DFT results

## KNaRu2O6 (C2/c), Sr substituting for K, 1 in 4
PET-OMat-S (machine-learned potential) results
remark: not the ground state
substitution energy: -2.27 eV

## PdCoY2C (P4/mmm), Cd replacing Pd, on 1 of 6 sublattice sites
PBEsol results
substitution energy: 0.75 eV

## wolframite-type ScNbO4 (P2/c), Ca substituting for Sc, 1 in 4
HSE06 results
substitution energy: 4.73 eV

## ferroelectric orthorhombic zirconium oxide, Y replacing Zr, on 1 of 8 sublattice sites
r2SCAN results
substitution energy: 2.37 eV

## Nb2PdS6 (C2/m), P replacing S (site 1 of 3), on 1 of 18 sublattice sites
LDA results
remark: doubtful: it includes the strain energy of another functional's geometry
substitution energy: 1.70 eV

## Sr3Nb2O7 (I4/mmm), V substituting for Nb, 1 in 4
PBEsol results
remark: doubtful
substitution energy: -0.15 eV

## LiKS (P63/mmc), Br replacing S, on 1 of 8 sublattice sites
r2SCAN+D4 results
substitution energy: 1.61 eV

## Sn4S6SeTe (P3m1), Ta replacing Sn (site 4 of 4), on 1 of 16 sublattice sites
PET-OMAD-S (machine-learned potential) results
remark: doubtful: it includes the strain energy of another functional's geometry
substitution energy: -1.58 eV

## Co8MoWTa2 (P3m1), Sc replacing Ta (next to 12 Co, 3 Ta and 1 W), on 1 of 6 sublattice sites
r2SCAN results
substitution energy: -0.14 eV

## SnCd3Se4 (I-42m), Li replacing Sn, on 1 of 4 sublattice sites
LDA results
remark: doubtful: it includes the strain energy of another functional's geometry
substitution energy: -2.19 eV

## CoPtO4 (I41md), Fe substituting for Co, 1 in 4
HSE06 results
remark: doubtful
substitution energy: -0.79 eV

## MgAl2O4 spinel (Fd-3m), Sr substituting for Mg, 1 in 8
r2SCAN+rVV10 results
substitution energy: 2.08 eV

## pyrochlore indium pyrosilicate, Pb replacing In, on 1 of 8 sublattice sites
AM05 results
remark: doubtful: it includes the strain energy of another functional's geometry
substitution energy: 2.64 eV

## indium gallium zinc oxide (R3m), Ir replacing In, on 1 of 7 sublattice sites
HSE06 results
remark: doubtful: it includes the strain energy of another functional's geometry
substitution energy: 2.61 eV

## Al5Ga3P5Sb3 (Pmm2), B replacing Al (site 2 of 5), on 1 of 10 sublattice sites
LDA results
remark: doubtful: it includes the strain energy of another functional's geometry
substitution energy: 1.56 eV

## Zn2Pd9Hf (P4/mmm), In replacing Zn, on 1 of 4 sublattice sites
PBEsol results
substitution energy: -0.57 eV